DFT results

r²SCAN predicts that In migration by the vacancy mechanism in TaC (Fm-3m) (on C's site, paired with a vacancy of C) has a net atomic charge of In from Bader analysis, lowest-energy state of -0.57 e, a m_In, lowest-energy state of 0 Bohr magnetons, a relaxation volume Ω$_{rel}$ of the lowest-energy state of 15.0 Å^3, a shortest In-Ta distance in the lowest-energy state of 2.51 Å and a shortest In-C distance in the lowest-energy state of 3.10 Å.

r2SCAN on r2SCAN+rVV10 geometries gives an In atom (bonded to 3 C, and to O of the surface) of intact adsorbed InMe3 on hydroxylated MgO(111), with 13.1 bridging OH per nm² (coverage 1.09 per nm²) a Bader charge on In in the ground state of 1.31 e, a final-state Bader charge of In, including the core-hole charge of 1.67 e and an adsorbate Bader electron gain in the core-hole state (overstates charge transfer) of 0.14.